SiBr4/Mo3Si(110) (Si-terminated) / r2SCAN+rVV10//rev-vdW-DF2 (remark: the same calculation in rev-vdW-DF2 missed its lab check) / adsorbate binding energy (negative = attractive): -0.67 eV / ΔEf (vs. HBr(g), SiH4(g), H2(g)): -3.80 eV
SiF4 on fluorinated m-ZrO2(-111), surface F density 18.0 × 10¹⁴ cm⁻², coverage 0.75 per nm², intact / RPBE-D3//r2SCAN+rVV10 (remark: not checked against measurements; the surface is metastable, as it has a lower form) / electronic adsorption energy ΔE_ads, exothermic negative: -0.14 eV
Al(acac)(CH3)2 on the Mo(110) surface, acac: acetylacetonate / RPBE//rev-vdW-DF2 (remark: the same calculation in rev-vdW-DF2 missed its lab check; some starts fell apart, so it may be short-lived) / adsorbate binding energy (negative = attractive): -0.46 eV / ΔEf [Al(s), CH4(g), H2O(g), H2(g) reference]: 5.33 eV
octafluorocyclobutane adsorbed on bare rutile TiO2(110), coverage 0.87 per nm², intact / RPBE-D3//r2SCAN+rVV10 (remark: not checked against measurements; depends on the slab's thickness) / electronic adsorption energy ΔE_ads, exothermic negative: -0.27 eV